Calculated properties

* Ge–Te glass (46 at.% Ge and 54 at.% Te): r2SCAN+rVV10 (remark: a learned potential made the glass; this method failed its lab check; its conductivities tend to be low) thermal conductivity (Allen-Feldman, 100 K) 0.166 W/m·K, thermal conductivity (Allen-Feldman, 150 K) 0.174 W/m·K, thermal conductivity (Allen-Feldman, 200 K) 0.177 W/m·K, thermal conductivity (Allen-Feldman, 250 K) 0.179 W/m·K, thermal conductivity (Allen-Feldman, 400 K) 0.180 W/m·K, thermal conductivity (Allen-Feldman, 500 K) 0.181 W/m·K
* amorphous Bi68Ga22Pb10 oxide: r2SCAN+rVV10 (remark: a learned potential made the glass; this method failed its lab check; its conductivities tend to be low) thermal conductivity (Allen-Feldman, 100 K) 0.253 W/m·K, thermal conductivity (Allen-Feldman, 150 K) 0.324 W/m·K, thermal conductivity (Allen-Feldman, 200 K) 0.374 W/m·K, thermal conductivity (Allen-Feldman, 250 K) 0.409 W/m·K, thermal conductivity (Allen-Feldman, 400 K) 0.462 W/m·K, thermal conductivity (Allen-Feldman, 500 K) 0.477 W/m·K
* Ge–Te–Se glass (31 at.% Ge, 16 at.% Te and 53 at.% Se): r2SCAN+rVV10 (remark: a learned potential made the glass; this method failed its lab check; its conductivities tend to be low) thermal conductivity (Allen-Feldman, 100 K) 0.133 W/m·K, thermal conductivity (Allen-Feldman, 150 K) 0.142 W/m·K, thermal conductivity (Allen-Feldman, 200 K) 0.146 W/m·K, thermal conductivity (Allen-Feldman, 250 K) 0.148 W/m·K, thermal conductivity (Allen-Feldman, 400 K) 0.150 W/m·K, thermal conductivity (Allen-Feldman, 500 K) 0.151 W/m·K
* La-O-N glass (N/(N+O) = 0.21): r2SCAN+rVV10 (remark: a learned potential made the glass; this method failed its lab check; its conductivities tend to be low) thermal conductivity (Allen-Feldman, 600 K) 0.732 W/m·K
* Ga–As–Se glass (17 at.% Ga, 50 at.% As and 33 at.% Se): r2SCAN+rVV10 (remark: a learned potential made the glass; this method failed its lab check; its conductivities tend to be low) thermal conductivity (Allen-Feldman, 600 K) 0.188 W/m·K
* amorphous As27In15S58: r2SCAN+rVV10 (remark: a learned potential made the glass; this method failed its lab check; its conductivities tend to be low) thermal conductivity (Allen-Feldman, 600 K) 0.223 W/m·K
* amorphous Hf80Lu12Ti8 oxide: r2SCAN+rVV10 (remark: a learned potential made the glass; this method failed its lab check; its conductivities tend to be low) thermal conductivity (Allen-Feldman, 600 K) 0.983 W/m·K
* C7H3 glass (density 2.425 g/cm³): r2SCAN+rVV10 (remark: a learned potential made the glass; the glass is under strong stress; this method failed its lab check; its conductivities tend to be low) thermal conductivity (Allen-Feldman, 100 K) 0.418 W/m·K, thermal conductivity (Allen-Feldman, 150 K) 0.759 W/m·K, thermal conductivity (Allen-Feldman, 200 K) 1.09 W/m·K, thermal conductivity (Allen-Feldman, 250 K) 1.38 W/m·K, thermal conductivity (Allen-Feldman, 400 K) 2.02 W/m·K, thermal conductivity (Allen-Feldman, 500 K) 2.28 W/m·K
* AlMgZrOx glass (Al:Mg:Zr = 60:34:6): r2SCAN+rVV10 (remark: a learned potential made the glass; this method failed its lab check; its conductivities tend to be low) thermal conductivity (Allen-Feldman, 600 K) 1.72 W/m·K
* SiZnYNaOx glass (Si:Zn:Y:Na = 59:23:11:7): r2SCAN+rVV10 (remark: a learned potential made the glass; this method failed its lab check; its conductivities tend to be low) thermal conductivity (Allen-Feldman, 100 K) 0.379 W/m·K, thermal conductivity (Allen-Feldman, 150 K) 0.497 W/m·K, thermal conductivity (Allen-Feldman, 200 K) 0.575 W/m·K, thermal conductivity (Allen-Feldman, 250 K) 0.631 W/m·K, thermal conductivity (Allen-Feldman, 400 K) 0.731 W/m·K, thermal conductivity (Allen-Feldman, 500 K) 0.768 W/m·K
* indium hafnium oxide glass (Hf/(In+Hf) = 0.11): r2SCAN+rVV10 (remark: a learned potential made the glass; this method failed its lab check; its conductivities tend to be low) thermal conductivity (Allen-Feldman, 100 K) 0.440 W/m·K, thermal conductivity (Allen-Feldman, 150 K) 0.581 W/m·K, thermal conductivity (Allen-Feldman, 200 K) 0.679 W/m·K, thermal conductivity (Allen-Feldman, 250 K) 0.746 W/m·K, thermal conductivity (Allen-Feldman, 400 K) 0.846 W/m·K, thermal conductivity (Allen-Feldman, 500 K) 0.876 W/m·K
* amorphous As44Ge16P7Se33: r2SCAN+rVV10 (remark: a learned potential made the glass; this method failed its lab check; its conductivities tend to be low) thermal conductivity (Allen-Feldman, 100 K) 0.146 W/m·K, thermal conductivity (Allen-Feldman, 150 K) 0.156 W/m·K, thermal conductivity (Allen-Feldman, 200 K) 0.160 W/m·K, thermal conductivity (Allen-Feldman, 250 K) 0.162 W/m·K, thermal conductivity (Allen-Feldman, 400 K) 0.164 W/m·K, thermal conductivity (Allen-Feldman, 500 K) 0.165 W/m·K